compound; space group; system; method; wavenumber of the lowest-lying optical phonon at the Brillouin zone centre (negative if imaginary) [1/cm]
Y₄O; Pm-3m, no. 221; -; LDA; 146.1
SnAu₂Sb; Pm, no. 6; -; SevenNet-0 (machine-learned potential); 26.80
BeZn₄S₃Se₂; R3m, no. 160; -; MACE-MPA-0 (machine-learned potential); 43.05
BeCdSeTe; Pmm2, no. 25; +1% biaxial strain parallel to (100); HISS; 72.21
Zr₅S₂Se₆Te₂; P3m1, no. 156; -; r2SCAN+rVV10; 13.86
MgSnSe₂; R-3m, no. 166; at 2 GPa; SevenNet-0 (machine-learned potential); 44.75
V2Rh3; Immm; -; PBEsol; 94.14
LuScIn₄S₈; C2/m, no. 12; -; PBEsol; 45.41
IrPt2Cu; Pmmm; -; PET-OMat-S (machine-learned potential); 92.90
Ta₂Nb₂VN₅; P-6m2, no. 187; -; PBEsol; 90.95
FeB-type titanium monosilicide; Pnma, no. 62; ε_biax = +1.6% in the (100) plane, all other strains zero; HSE06; 171.3
Ag2ZnSiSSe3; Cm; -2.4% biaxial strain in the (100) plane; PET-OMAD-S (machine-learned potential); 39.61